Simulation summary

r²SCAN+rVV10 with HSE06 band edges gives InOCl/phosphorene bilayer (remark: this method failed a lab check: barrier for holes) an Ev(phosphorene) - Ev(InOCl) of 3.31 eV.
HSE06+SOC predicts that the junction between InGaAs (In content 31.25%) and Al0.25Ga0.75As0.75Sb0.25, coherently strained to (001)-oriented GaAs has an Ec(Al0.25Ga0.75As0.75Sb0.25) - Ec(In0.3125Ga0.6875As) of 0.535 eV, an Ev(In0.3125Ga0.6875As) - Ev(Al0.25Ga0.75As0.75Sb0.25) of -0.148 eV, a computed energy gap of In0.3125Ga0.6875As of 0.878 eV and a computed energy gap of Al0.25Ga0.75As0.75Sb0.25 of 1.27 eV.
r²SCAN+rVV10 predicts that trigonal Ta2C(0001) grown on hexagonal WS2(0001) (remark: this method failed a lab check: work of separation) has an interfacial work of separation of 2.18 J m-2.
r²SCAN+rVV10 predicts that tetragonal Mn2Au(001) grown on cubic antiperovskite Ca3PN(100) (remark: this method failed a lab check: work of separation) has an interfacial work of separation of 1.63 J m-2.
r2SCAN meta-GGA predicts that the ZnTe(001)/MoSi2 interface has an interface energy per unit area of 2.36 J m-2.
r²SCAN+rVV10 predicts that rock-salt ErAs(100) grown on tetragonal ZrAl3(001), coincidence cell 2 has an interfacial work of separation of 1.54 J m-2, a minimum distance across the interface d_min of 2.74 Å and a Φ(ErAs) − Φ(ZrAl3) of -0.182 eV.
r²SCAN+rVV10 gives P63/mmc Hf(0001) on Ia-3 Dy2O3(110) (remark: this method failed a lab check: work of separation) an interfacial work of separation of 1.82 J m-2.
r²SCAN+rVV10 with HSE06 band edges gives a cubic YPd3(100)/defect chalcopyrite ZnAl2Se4(001) stack (remark: this method failed a lab check: a barrier's change between two metals on one substrate) an n-type barrier height of 1.71 eV and a p-type barrier height of 1.52 eV.
r²SCAN+rVV10 gives orthorhombic LiC(112) grown on cubic InP(110) an interfacial work of separation of 0.936 J m-2, a minimum distance across the interface d_min of 2.27 Å and an interfacial dipole of -1.30 eV.
r²SCAN+rVV10 predicts that AuCu3-type TmIn3(111) grown on orthorhombic InGaN2(010) [wurtzite (10-10)] has a minimum distance across the interface d_min of 2.18 Å and an interfacial dipole of -0.113 eV.
r²SCAN+rVV10 predicts that trirutile MgSb2O6(001) grown on trigonal SnSe2(0001) has an interfacial work of separation of 0.391 J m-2, a minimum distance across the interface d_min of 3.08 Å and an interfacial dipole of 0.739 eV.
r²SCAN+rVV10 gives MAX-phase Ti2AlN(0001) grown on fcc Cu(111) an interfacial work of separation of 4.40 J m-2, a minimum distance across the interface d_min of 2.46 Å and a Φ(Ti2AlN) − Φ(Cu) of -0.0299 eV.
r²SCAN+rVV10 gives tetragonal Ni3P(100) grown on tetragonal BiOCl(001) (remark: this method failed a lab check: work of separation) an interfacial work of separation of 0.667 J m-2.
r2SCAN meta-GGA gives Gd3Si5 on InAs(110) an interface energy per unit area of -0.238 J m-2.
r²SCAN+rVV10 with HSE06 band edges gives orthorhombic BaZnF4(110) on tetragonal CuInS2(110), coincidence cell 2 an Ev(BaZnF4) - Ev(CuInS2) of -3.68 eV and an Ec(BaZnF4) - Ec(CuInS2) of 2.30 eV.
r²SCAN+rVV10 gives NiAl(110) on SrF2(111) (fluorite structure) an interface spacing of 2.17 Å.